{"formula": "Ba3CaFe2O9", "sg": "P-3m1", "case": "In substituting for Fe, 1 in 4", "xc": "DFT (r2SCAN)", "remark": "doubtful", "ΔE_sub [eV]": 2.01}
{"formula": "Au2CuSn4", "sg": "C2/m, #12", "xc": "DFT (r2SCAN)", "average DOS within approximately ±0.2 eV of the Fermi level [states/eV per atom]": 0.319}
{"formula": "C3Se2Cl4", "sg": "P21/m", "xc": "r2SCAN+D3(BJ)", "a [Å]": 5.364, "length of lattice vector b [Å]": 8.588, "lattice parameter c [Å]": 8.388}
{"formula": "Mg3BN3", "sg": "P63/mmc", "case": "F substituting for N (4-fold site), 1 in 18", "xc": "hybrid DFT (HSE06)", "calculated max. energy gap near EF [eV]": 2.648, "calculated E_LUMO − E_HOMO [eV]": 2.648}
{"formula": "TiCoNi2Al4", "sg": "P4/mmm, #123", "case": "Mg_Ti center, 1/4 substitution", "xc": "DFT (r2SCAN)", "a [Å]": 3.952, "lattice parameter c [Å]": 6.563, "⟨d⟩ from the doped site to its 12 NNs [Å]": 2.734, "volumetric strain based on volume per atom [%]": 0.616}
{"formula": "IrCuIn4", "sg": "Fmmm", "case": "neutral In-on-Ir antisite, 24-atom cell", "xc": "r2SCAN+SOC", "average DOS within approximately ±0.4 eV of the Fermi level [states/eV per atom]": 0.429}
{"formula": "RbCdCrCl6", "sg": "P312, #149", "case": "Ti_Cr center, 1/6 substitution", "xc": "DFT (r2SCAN)", "calculated E_LUMO − E_HOMO [eV]": 0.770}
{"formula": "Y2SiS", "sg": "I4_1/amd, #141", "case": "(100) surface, 11.2-Å-thick slab", "xc": "optB88-vdW", "average DOS within approximately ±0.2 eV of the Fermi level [states/eV per atom]": 0.230}